According to DFT (PBEsol), SnVSe4 (space group No. 7) has an avg. NN distance at the Sn site (7 neighbors) of 3.022 Å.